r2SCAN+rVV10 predicts that Ge4Se3S (R3m) has a calculated density of 5.18 g/cm3, a formation energy ΔE_cp relative to the most competing phases of 68 meV per atom and a cohesive energy of 3.62 eV per atom. r2SCAN+rVV10 predicts that SbP4 (P2/m, No. 10) has a calculated density of 3.69 g/cm3, a formation energy ΔE_cp relative to the most competing phases of 59 meV per atom, a cohesive energy of 3.34 eV per atom and a total DOS at the Fermi energy of 0.15 per eV per atom.